## Ag4B9Se9 in P-1
DFT (r2SCAN) results
VB1–VB2 splitting: 0.31 eV

## Cl5Fr4Tl in I4
r2SCAN+rVV10 results
VB1–VB2 splitting: 0.68 eV